the gas-phase dissociative ionization e⁻ + Hf(NMe2)2(OEt) → Hf(NMe2)(OEt)⁺ + NMe2 + 2 e⁻ was studied in PBE0-D3(BJ)//ωB97X-D3(BJ) (remark: not checked against measurements), where its thermochemical threshold E<sub>th</sub>(0 K) equals 9.44 eV.
Within transition-state theory on optB88-vdW//r²SCAN+rVV10, the reaction [C2H3O2]* + Hf(NEtMe)4 → NEtMe* + [C2H3O2]Hf(NEtMe)3* (Hf(NEtMe)4 = tetrakis(ethylmethylamido)hafnium) at a full inhibitor layer of acetic acid (bound by AcOH → C2H3O2* + ½ H2; 7.6 per nm²) on clean Ru(0001) (1.57 nm² supercell, gas pressure 10 Pa) (remark: not checked against measurements; a surface atom is drawn up, over an unknown barrier; from a constrained structure, not a true saddle; the final products' energy is unknown; with estimated vibrations) is found to have a log10 of net reaction events per site per second at 150 °C, disregarding competing reactions of -70.6, a log10 of net reaction events per site per second at 250 °C, disregarding competing reactions of -58.4 and a log10 of net reaction events per site per second at 350 °C, disregarding competing reactions of -50.1.
Within r2SCAN, Ge<sub>Y</sub> in orthorhombic YF<sub>3</sub> (Pnma) is found to have a number of unpaired electrons in the +1 charge state of 0.0, a number of unpaired electrons in the -1 charge state of 0.0, a number of unpaired electrons in the -2 charge state of 1, a number of unpaired electrons in the -3 charge state of 0.0 and a Ge local moment for q = -2 (PAW sphere) of 0.42 μB.
a three-Ga-backed N dangling-bond trap near the Al<sub>2</sub>O<sub>3</sub>-on-GaN(0001) interface (1.1 Å into the GaN from interface 2, the N face, (000-1), of GaN against Al2O3, total charge 0, reaction: N-H + H′2 → N-H′ + HH′) was studied in RPBE + transition-state theory with a kT/h prefactor (remark: one path at one site in one model; not checked against measurements), where its base-10 logarithm of the zero-point-corrected forward rate in s⁻¹ at 125 °C equals -6.8, its base-10 logarithm of the zero-point-corrected forward rate in s⁻¹ at 400 °C equals 1.5, its zero-point-corrected log10 of the reverse reaction rate in s⁻¹ at 125 °C equals -6.8 and its zero-point-corrected log10 of the reverse reaction rate in s⁻¹ at 400 °C equals 1.5.
Within r2SCAN, an H atom (neighbours Zn at 1.72 Å (which has 4 O), Zn at 2.02 Å (4 O), Zn at 2.02 Å (4 O); nearest O at 2.13 and 2.39 Å) with the most spin in its sphere at interstitial H (charge 0; as H on metal; nearest metals Zn at 1.7 Å, Zn at 2.0 Å, Zn at 2.0 Å, Zn at 2.7 Å and Zn at 3.1 Å) in amorphous indium zinc oxide with an atomic In:Zn ratio of 1:3 (remark: a learned potential made the glass; the structure isn't a minimum in HSE06; this form is never the stable one in HSE06) is found to have a ¹H isotropic hyperfine coupling constant of 713 MHz, a ¹H hyperfine coupling tensor principal component (smallest in magnitude) of 710 MHz, a middle eigenvalue of the ¹H hyperfine matrix (ordered by magnitude) of 714 MHz and a largest-magnitude principal value of the ¹H hyperfine tensor of 716 MHz.
The etch step (*N)2(*NH)Si(CH3) + HF(g) → (*N)2SiF(CH3)···*NH2 (HF adding across the Si-N back bond (to *NH)) on β-phase Si<sub>3</sub>N<sub>4</sub> (0001) surface functionalized with NH<sub>2</sub> at 6.0 groups/nm² and NH at 6.0 groups/nm² (1.50 nm² supercell) was studied in transition-state theory on RPBE//r²SCAN+rVV10 (remark: r2SCAN+rVV10 missed its lab check on barriers; a higher saddle may lie on the way), where its common logarithm of the rate in s⁻¹ per empty site for crossing the barrier from the gas at 1 Torr and 250 °C equals -10.6, its common logarithm of the rate in s⁻¹ per empty site for crossing the barrier from the gas at 1 Torr and 600 °C equals -5.4, its log base 10 of the per-second reaction rate constant of the adsorbed species at 25 °C equals -17.5, its log base 10 of the per-second reaction rate constant of the adsorbed species at 250 °C equals -4.6 and its log base 10 of the per-second reaction rate constant of the adsorbed species at 600 °C equals 2.2.
An O atom (in OH; bonded to H, and to Si and Co of the surface; donating an H bond to O) of reacted H2O2 (split into OH (on Si) and OH (on Co and Si)) on bare CoSi2(111), ending in a Si-Co-Si trilayer (coverage 0.91 per nm²) was studied in r²SCAN+rVV10 (remark: other products may be lower), where its bonded O–H distance equals 0.97 Å, its O–Si(surf) bond length equals 1.70 Å, its O–Co(surf) bond length equals 2.11 Å, its H···O hydrogen-bond length (as donor) equals 2.00 Å and its height along the surface normal, measured from the adsorbate-free slab's topmost heavy atom equals 1.2 Å.
the NbFCl<sub>2</sub> + Cl⁺ + 2e⁻ channel in the electron ionization of gas-phase NbFCl<sub>3</sub> was studied in PBE0-D3(BJ)//ωB97X-D3(BJ) (remark: not checked against measurements), where its thermochemical threshold E<sub>th</sub>(0 K) equals 17.02 eV.
Pt<sub>Si</sub> in Si was studied in HSE06, where its shortest Pt–Si bond length, q = +1 equals 2.37 Å, its off-centre displacement of the Pt atom at charge +1 equals 0.07 Å, its shortest Pt–Si bond length, q = 0 equals 2.32 Å, its off-centre displacement of the Pt atom at charge 0 equals 0.22 Å, its shortest Pt–Si bond length, q = -1 equals 2.32 Å and its off-centre displacement of the Pt atom at charge -1 equals 0.20 Å.
Within transition-state theory on r²SCAN+rVV10, the reaction Ru(tmm)(CO)3 → Ru(tmm)(CO)2* + CO (Ru(tmm)(CO)3 = tricarbonyl(trimethylenemethane)ruthenium) at a full inhibitor layer of (dimethylamino)trimethylsilane (bound by SiMe3(NMe2) + H* → SiC3H9* + C2H7N; 3.9 per nm²) on a-Ta<sub>2</sub>O<sub>5</sub> slab with 4.7 surface OH per nm² (1.27 nm² supercell, gas pressure 10 Pa) (remark: not checked against measurements; from a constrained structure, not a true saddle; one patch of a glass that a learned potential made; the final products' energy is unknown; the slab has a lower form; with estimated vibrations) is found to have a log10 of net reaction events per site per second at 150 °C, disregarding competing reactions of -65.9, a log10 of net reaction events per site per second at 250 °C, disregarding competing reactions of -53.4 and a log10 of net reaction events per site per second at 350 °C, disregarding competing reactions of -45.0.
the aqueous cleavage of the Si-O bond of Si(OH)-O at a bridgehead of the cage Si(OSiH2O)3SiH (a cluster model of SiO2) by HF2⁻ (3 further explicit waters, etchant at 1 mol/L, associative path) was studied in B3LYP-D4/C-PCM (remark: this method missed its lab check), where its Gibbs free energy rise ΔG (25 °C, between the two barrier-defining points of ωB97M-V) equals 55.6 kJ/mol.
the gas-phase reaction Mo(OMe)6 → Mo(OMe)5 + OMe was studied in r²SCAN-D4//PBE0-D3(BJ) (remark: not checked against measurements), where its bond dissociation energy at 298 K (as an enthalpy) equals 251.1 kJ/mol.